First-principles data

compound; symmetry; case; functional; atomic volume [Å^3/atom]
CdZn₂SSe₂; Cm; +1% strain applied along the [100] axis; PET-OMAD-S (machine-learned potential); 23.1
Nb₂NiSi₂; P4/mbm; -; r2SCAN-L; 14.4